Computed values

We ran DFT (r2SCAN) on CdTe (space group F-43m) doped with 2.3×10²⁰ cm⁻³ I occupying 1.56% of the Te sublattice (periodic array of neutral dopants, at the undoped r2SCAN+rVV10 lattice, no spin-orbit coupling) (remark: not checked against measurements) and found that its valence-band shift ΔE$_{v}$ relative to the undoped crystal, aligned at the host cores is -0.022 eV, its fraction of spectral weight preserved at the valence band edge is 97 %, its VBM weight on I is 0.2 %, its ΔE$_{CBM}$ (doped minus undoped, host cores aligned) is -0.029 eV, its retained spectral weight at the conduction band minimum (CBM) is 100 % and its fraction of the conduction band edge state on iodine is 0.5 %.

When ZrCl$_{4}$ adsorbed on amorphous Si$_{3}$N$_{4}$ (F: 4.3 nm⁻², NH: 4.3 nm⁻²) (coverage 0.86 per nm², intact) is calculated with r2SCAN+rVV10 (remark: one small patch, and a learned potential made the glass; the surface is metastable, as it has a lower form), the shortest bond from adsorbate Zr to surface N is 2.42 angstrom, the shortest hydrogen bond donated by surface N-H groups, H···Cl distance is 2.39 angstrom and the largest Δr(Zr–Cl) upon adsorption is 0.050 angstrom.

When the reaction HCHO* → CH2* + O* on Al/Cu-terminated η2-CuAl(001) (axes b < c < a) is calculated with harmonic transition-state theory on r2SCAN+rVV10//rev-vdW-DF2 (remark: the same calculation in rev-vdW-DF2 missed its lab check on barriers), the log10 k$_{f}$(200 °C) in s⁻¹ is 3.4, the log10 k$_{f}$(300 °C) in s⁻¹ is 5.1, the log10 k$_{f}$(400 °C) in s⁻¹ is 6.4, the log10(k$_{rev}$/s⁻¹) at 300 °C, per site at unit coverages is -1.0 and the log10 of the reactive sticking coefficient at 300 °C is 0.0.

We ran LAK on r2SCAN geometries on an O atom (bonded to 3 In; 3.22 Å from the defect) at an O vacancy holding two H (charge +2; as one H on metal and a hydroxyl; the missing O was bonded to 2 In and 1 Zn; nearest metals Zn at 1.8 Å, In at 2.2 Å, In at 2.5 Å, In at 3.4 Å and In at 3.4 Å) in amorphous In-Zn-O with In:Zn = 5:1 (remark: such values missed their lab check; a learned potential made the glass) and found that its ¹⁷O quadrupolar coupling constant C_Q is 4.90 MHz.

We ran rev-vdW-DF2 on the reaction Mo((CH3)3CN)2(N(CH3)2)2* → Mo(CH3C(CH2)(CH3)N)((CH3)3CN)(N(CH3)2)2* + H* on Mo/Si-terminated tetragonal MoSi2(110) and found that its C-H bond length in the transition state (breaking bond) is 1.68 angstrom, its magnitude of the TS imaginary frequency with the slab atoms held fixed is 885 1/cm, its net charge on the adsorbate at the saddle point (Bader partitioning) is -1.12 e and its ΔZPE‡ (forward) is -0.15 eV.

We ran r2SCAN+rVV10 on tungsten (110) surface, bare before adsorption, with 14.2 × 10¹⁴ N atoms/cm² adsorbed (0.85 nm² cell) (remark: a rebuilt layer, which a real surface needn't reach) and found that its mean Bader charge before modification of surface W bonded to 3 N of the added atoms is -0.07 e, its average Bader charge on surface W atoms with 3 added N, after surface modification is 1.13 e, its mean W–W back-bond length before modification, for back bonds that stay intact, surface W bonded to 3 of the added N is 2.716 angstrom and its mean bond distance from surface W carrying 3 added N to its back-bonded W neighbors, intact bonds, after modification is 2.870 angstrom.

When the reaction O-H* + TiCl4 → O-TiCl3* + HCl (first ligand exchange) on GaN(0001) with three quarters of the topmost Ga atoms bearing OH and the remaining quarter bearing H$_{2}$O (1.05 nm² cell) is calculated with r2SCAN+rVV10 (remark: other bonds change too; the polar slab has an unscreened field), the ΔE$_{ZPE}$ of adsorption, prior to reaction is 0.02 eV and the ZPE correction to the reaction energy, separated reactants → separated products is -0.11 eV.

We ran DLPNO-CCSD(T)/CBS//B3LYP-D4 plus ωB97M-V/SMD solvation on the aqueous cleavage of the Si-Si bond of Si(NH2)3-SiH3 (a cluster model of silicon-rich nitride) by F⁻ (3 further explicit waters, etchant at 1 mol/L, associative path) (remark: this method missed its lab check) and found that its maximum Gibbs energy rise from the reactants or any minimum to a later transition state at 25 °C is 66.4 kJ mol⁻¹ and its decadic logarithm of the Eyring–Polanyi rate per bond in s⁻¹ at 25 °C with etchant at 1 mol dm⁻³ is 1.2.

When Te-site I (I$_\text{Te}$) in cadmium telluride (CdTe) (in its lowest form at each charge) is calculated with hybrid DFT (HSE06) (remark: not checked against measurements), the principal value of the isotropic elastic dipole tensor, P, for q = +1 and E$_{F}$ = E$_{VBM}$ (positive = expansive) is 3.7 eV.

We ran BEEF-vdW on rev-vdW-DF2 geometries on an ordered monolayer of the carboxylic acid C12H25NO2 (R-COOH → RCOO* + ½ H2, R = 11-aminoundecyl) on Ir(111) (clean surface) (5.24 molecules per nm², 1 per cell) (remark: this kind of calculation missed its lab check; such changes were mostly too negative) and found that its change in work function after coating (Δφ) is -2.99 eV.

We ran PBEsol + non-self-consistent spin-orbit coupling on rescaled r2SCAN geometries on a substrate-free layer, 1.22 nm thick, parallel to the (100) plane of PtAl in P2$_{1}$3 (10 atomic layers, both faces Al/Pt-terminated and cut 0.92 Å above the next Al/Pt layer, with 4.2 N atoms/nm² adsorbed in an ordered layer on the top face, 300 K, current along the more conductive in-plane <100> axis) (remark: not checked against measurements) and found that its ballistic conductance per unit width G/W is 3.69 G₀/nm, its specific ballistic conductance G$_{b}$/A is 0.235 ×10¹⁵ S/m², its conductance per unit cross section relative to bulk in the ballistic limit is 1.19, its CRTA conductivity divided by the bulk value at identical τ is 0.941 and its ballistic conductance relative to the clean film along the same crystal direction is 0.793.

When an O atom (of a hydroxyl; neighbours In at 2.15 Å (which has 5 O), In at 2.34 Å (6 O), In at 2.52 Å (5 O); H at 0.978 Å; 0.98 Å from the defect) at interstitial H (charge +1; as a hydroxyl; nearest metals In at 2.6 Å, In at 2.7 Å, In at 2.8 Å, In at 2.9 Å and Ga at 3.1 Å) in amorphous 4:2:3 indium-gallium-zinc oxide (1 eV broadening, energy scale calibrated to ZnO's measured peak) is calculated with LAK with a full core hole on r2SCAN geometries (remark: not checked against measurements; a learned potential made the glass), the O K-edge XAS peak cross-section (1st of 2 peaks) is 1.15 Mb and the peak absorption cross section at the oxygen K edge (2nd peak out of 2) is 0.42 Mb.

We ran DFT (PBEsol) on Mn at the coincidence boundary between Rh (111) and TiN (001) (one solute atom per 1.00 nm², matched at 16:11 surface cells, rotated by 4.3°, TiN strained by 2.4% and -0.8%) (remark: the same calculation in r2SCAN missed its lab check; an idealized interface, with no sites tried inside the TiN) and found that its change in ideal work of separation per segregant atom, Rice-Wang thermodynamic model, segregant on the TiN fracture surface (negative if embrittling) is 3.25 eV.

When the etch step (*Ge)2GeH2 → the surface without it + GeH2(g) (GeH2 leaving; once the site has reacted with 1 H2) on (111) surface of germanium with every outermost atom terminated by a single hydrogen atom (1.25 nm² cell) is calculated with r2SCAN+rVV10 (remark: its k-points omit Γ, so the gap may be too wide), the computed HOMO–LUMO gap of the thin slab before the step, including surface states is 1.55 eV.

We ran HSE06 ΔSCF on r2SCAN+rVV10 geometries on a surface Al atom (bonded to 3 N, and to N of the adsorbate; 0.2 Å above the adsorbate-free surface's top heavy atom) beside the adsorbed product of the step SiH3(NiPr2) → SiH3* + NiPr2* on clean (10$\bar{1}$0) surface of AlN (coverage 1.08 per nm²) (remark: its lab check passed, but had no case like this; the product may have lower forms) and found that its ΔBE(Al 2p3/2) vs. the substrate peak is 0.73 eV.

We ran DFT (r2SCAN) on Si-site Ga (Ga$_\text{Si}$) in ruthenium monosilicide (RuSi) in Pm$\bar{3}$m (rich limits set by the pure elements or spontaneous vacancies, ignoring other compounds) (remark: not checked against measurements; may not be converged with the cell's size) and found that its solution energy of Ga under Ru-rich conditions, relative to bulk Ga is -0.17 eV and its solution energy of Ga under Si-rich conditions, relative to bulk Ga is 0.10 eV.

We ran DFT (r2SCAN) on Se on O's site in HfZrO4 in Cmmm (on the 4j site with 2 Hf + 1 Zr neighbours at a mean 2.10 Å) and found that its selenium Bader net charge at a total defect charge of +6 is 2.09 e, its selenium Bader net charge at a total defect charge of +4 is 1.04 e and its selenium Bader net charge at a total defect charge of 0 is -1.08 e.

When the reactant complex of the gas-phase abstraction Rh(EtCp)(CO)2 + Cl → Rh(cyclo[C(CH2CH2)CHCHCHCH])(CO)2 + HCl (doublet) is calculated with ωB97X-D3(BJ), the d(C–H) for the bond broken by the reaction is 1.10 angstrom, the Mayer bond order (MBO) of the C–H bond cleaved during the reaction is 0.97, the Cl-H internuclear distance for the bond formed in going from reactants to products is 2.93 angstrom and the Mayer bond index of the Cl-H bond that the reaction creates is 0.00.

When (001)-oriented polar orthorhombic HfO$_{2}$ (space group Pca2_1) between short-circuited (111)-oriented platinum electrodes (8 cation planes thick, fcc Pt strained to fit the film, abrupt single-domain model, polarization counted from cubic fluorite) is calculated with PBEsol in Quantum ESPRESSO on r2SCAN+rVV10 geometries (remark: the same calculation in HSE06 missed its lab check; the electrode is strained by up to 6.2%; an electrode reconstructed), the φ$_{Bp}$ at the interface where P points from the film into the electrode is 1.23 eV.

When In migration by the vacancy mechanism in MoP in P-6m2 (on Mo's site, paired with a vacancy of Mo, rich limits set by the pure elements or spontaneous vacancies, ignoring other compounds) is calculated with DFT (r2SCAN) (remark: this method missed its lab check; a structure wasn't relaxed in its final electronic state; a saddle isn't fully relaxed; diffusion in real samples may be far faster), the activation energy for diffusion including vacancy formation in the molybdenum-rich limit is 5.83 eV and the activation energy for diffusion including vacancy formation in the phosphorus-rich limit is 4.42 eV.

We ran DFT (r2SCAN) on H interstitial in amorphous In-Sn-Zn-O (In:Sn:Zn = 4:1:1) (charge -1, as a hydroxyl whose O is bonded to Zn at 2.11 Å, In at 2.24 Å, In at 2.42 Å, with the next O 2.08 Å from H) (remark: a learned potential made the glass; this method's wavenumbers just missed their lab check) and found that its harmonic O-H stretching frequency is 3596 1/cm, its r(O–H) is 0.975 angstrom and its Bader atomic charge of H is 0.58 e.

We ran CCSD(T)//ωB97X-D3(BJ) on the reaction of WO(CH$_{3}$O)Cl$_{3}$ with CH$_{3}$OH to form WO(CH$_{3}$O)$_{2}$Cl$_{2}$ and HCl in the gas phase (remark: the same calculation in ωB97M-V missed its lab check on transition metals' reaction enthalpies) and found that its ΔH of reaction at 298 K is -29.8 kJ mol⁻¹.

When an O atom (neighbours In at 2.15 Å (which has 5 O), In at 2.20 Å (4 O), In at 2.22 Å (6 O), In at 2.40 Å (6 O); 3.27 Å from the defect) at an O vacancy holding one H (charge 0; as H on metal; the missing O was bonded to 2 In and 1 Ga; nearest metals In at 2.0 Å, Ga at 2.2 Å, Ga at 2.9 Å, In at 3.3 Å and In at 3.6 Å) in amorphous In-Ga-O with In:Ga = 3:1 is calculated with LAK on r2SCAN geometries (remark: a learned potential made the glass; it may ionize in a larger cell; this form is never the stable one in HSE06), the s-channel spin population in the atom's projector augmented-wave sphere is 0.011 electrons and the p-orbital spin population in the atom's PAW sphere is 0.055 electrons.

When Mg-site Hg (Hg$_\text{Mg}$) in magnesium oxide (MgO) (charge -1, spin 1/2, about Oh symmetry, nucleus: O with 5 Mg at 1.93 to 2.12 Å and 1 Hg at 2.36 Å, 2.36 Å from the atom with the most spin, mean of 6 alike) is calculated with DD-PBE0 on HSE06 geometries, the isotropic ¹⁷O hyperfine constant A$_{iso}$ is -114 MHz, the ¹⁷O anisotropic HFCC A$_{aniso}$ (A∥ = A$_{iso}$ + 2A_aniso) is -12.5 MHz, the nuclear quadrupole coupling constant of ¹⁷O is 0.33 MHz and the net unpaired spin inside the atomic Voronoi polyhedron is 0.083 electrons.

When GaAs (F-43m) with 6.25% of the Ga atoms replaced by Zr (1.4×10²¹ cm⁻³) (periodic array of neutral dopants, at the undoped r2SCAN lattice, no spin-orbit coupling) is calculated with DFT (r2SCAN) (remark: not checked against measurements), the band centre of the lowest spin-majority Zr d band within the conduction band, measured from the valence band maximum is 1.34 eV, the bottom of the lowest Zr d level in the majority-spin channel of the conduction band, relative to the valence band maximum is 1.11 eV, the upper band edge of the lowest majority-channel Zr d state in the conduction band relative to the VBM is 1.50 eV, the occupation of the lowest majority-spin Zr d state in the CB is 49 % and the fraction on Zr of the lowest Zr d level in the majority-spin conduction band is 67 %.

We ran HSE06 + a hydrogenic model with r2SCAN's band mass on the Li interstitial (Li$_\text{i}$) in tetragonal perovskite barium titanate (remark: the perfect host is probably unstable at 0 K; a lower state may be missing; the host's gap is unsure; this method missed its lab check) and found that its transition level ε(0/1+) measured from the VBM is 3.35 eV and its transition level ε(0/1+) measured down from the CBM is 0.00 eV.

When a C atom (bonded to 3 H and C; one of 6 alike) of intact adsorbed Al(iBu)3 on α-cristobalite SiO$_{2}$(101) with 4.9 Q³ silanols/nm² (coverage 0.61 per nm²) is calculated with PBEsol ΔSCF on r2SCAN+rVV10 geometries (remark: not checked against measurements), the core-level C 1s binding-energy shift (relative to C bonded to 3 H and C in gaseous Al(iBu)3, a mean over 6 such atoms) is -0.71 eV.

We ran RPBE//rev-vdW-DF2 on the reaction AlH3(N(CH3)3)* → AlH3* + N(CH3)3* on Al-terminated Al3Ta(110) precovered with 7.2 CH3 per nm² (1.4 nm² cell) (remark: the layer rearranges into a lower form than its reference; only an estimate, as no saddle converged) and found that its transition-state energy relative to the gas-phase reactant is 1.16 eV and its change in apparent activation energy relative to the clean surface, both measured from the gas phase is 1.45 eV.

When the bcc Mo Σ11 (113)[1$\bar{1}$0] symmetric tilt grain boundary containing Zr (one solute atom per 0.99 nm²) is calculated with RPBE (remark: only its sign in r2SCAN was checked against measurements), the Rice-Wang change in work of separation per solute atom, solute at its most stable site on either fracture surface (negative if embrittling) is 0.55 eV.

We ran HSE06 ΔSCF on r2SCAN+rVV10 geometries on a Cl atom (bonded to Hf, and to Si of the surface; one of 2 alike) of intact adsorbed HfCl4 on clean Si$_{0.5}$Ge$_{0.5}$(100)-p(2×2) with buckled dimers (coverage 0.82 per nm²) (remark: its lab check passed, but had no case like this; one random arrangement of the alloy) and found that its Cl 2p3/2 BE (vs. E$_{vac}$ of the adsorbate-free surface, one-point calibration to experiment) is 204.69 eV.

When gaseous Hf(C9H19O4Si2)2(OSiMe3)2 (C9H19O4Si2 has SMILES C[Si](C)(C)OC(=O)C=C([O-])O[Si](C)(C)C) (from the crystal with space group C2/c, 2 formula units per primitive cell, hypothetical packing copied from the Zr analogue) is calculated with rev-vdW-DF2, the dipole moment is 1.59 D, the lowest harmonic vibrational frequency is 16 1/cm and the average Hf–O bond length is 2.076 angstrom.

We ran ωB97X-D3(BJ) on the product-side complex on the gas-phase ligand-exchange pathway from WCl$_{5}$ + Ga(CH$_{3}$)$_{3}$ to W(CH$_{3}$)Cl$_{4}$ + Ga(CH$_{3}$)$_{2}$Cl (doublet) and found that its entropy relative to the separated reactants at 298 K and 1 bar is -169.2 J/(mol K), its Cl···Ga separation in the additional bonding contact between the reactants is 2.42 angstrom, its Cl–Ga Mayer BO (additional inter-reactant bond) is 0.42, its Hirshfeld group charge Q of the atoms originating from the first reactant is -0.05 e and its net spin population (α − β) on the first reactant moiety is 0.95.